[GGA-PBE] InAs (Pa-3), (001) face, 3.8 Å film: CBM depth below vacuum = 3.6 eV [observed: InAs (zincblende, F-43m): electron affinity = 4.9 eV (298 K)]
[revPBE+D3(BJ)] 4H-SiC (P6_3mc), (10-10) face, 5.4 Å film, hydrogen-capped: CBM depth below vacuum = 1.8 eV